Computed values

Within DD-PBE0 on HSE06 geometries, lanthanum at the zirconium position (LaZr) in ordered Hf0.5Zr0.5O2 in Pc (polar orthorhombic phase, Hf and Zr in alternate (001) planes, charge +2, spin 3/2, about C1 symmetry, nucleus: Zr with 7 O at 2.01 to 2.26 Å, 2.2 Å from the atom with the most spin) (remark: a lower, rearranged state exists; the ground state is unsure; the defect's images may have set the spin's place; the isotropic part is numerically unsure by about 3 MHz; the isotropic part lacks core polarization) is found to have a ⁹¹Zr Fermi contact term A_iso of 5.42 MHz.
Within r2SCAN on HSE06 geometries, an oxygen interstitial (O_i) in m-O2Zr (charge -1, spin 1/2, about C1 symmetry, nucleus: Zr with 7 O at 2.06 to 2.29 Å, 3.19 Å from the atom with the most spin) (remark: this charge is never the stable one; the isotropic part is numerically unsure by about 3 MHz; the isotropic part lacks core polarization; in a test radical the isotropic part was over 25% off the all-electron value) is found to have a ⁹¹Zr Fermi contact term A_iso of 6.25 MHz.